In the lab, InPt3 (yixunite, Pm-3m) shows a density of 18.33 g/cm³ (given as specific gravity). When InPt$_3$ in I4/mmm, no. 139 is calculated with DFT-r2SCAN, the D$_{calc}$ is 17.82 g/cm3, the ΔE vs. competing phases is 75 meV per atom, the cohesive energy E$_c$ is 5.22 eV atom⁻¹ and the total DOS at the Fermi energy is 0.77 per eV per atom.
When KBa3Ge4 in Imm2 is calculated with DFT-r2SCAN, the D$_{calc}$ is 4.69 g/cm3, the ΔE vs. competing phases is 24 meV per atom, the cohesive energy E$_c$ is 3.40 eV atom⁻¹ and the total DOS at the Fermi energy is 0.33 per eV per atom.
Experimentally, NaSbO3 (R-3) has a density of 4.8 g/cm³ (powder, commercial grade, about 95% pure). We ran DFT-r2SCAN on pyrochlore sodium antimonate and found that its D$_{calc}$ is 4.74 g/cm3, its ΔE vs. competing phases is 40 meV per atom and its cohesive energy E$_c$ is 4.18 eV atom⁻¹.
Measurements on HfP (hexagonal, P63/mmc) find a density of 9.78 g/cm³ (theoretical (X-ray) density). We ran DFT-r2SCAN on HfP in Fm-3m and found that its D$_{calc}$ is 9.75 g/cm3, its ΔE vs. competing phases is 74 meV per atom and its total DOS at the Fermi energy is 0.41 per eV per atom.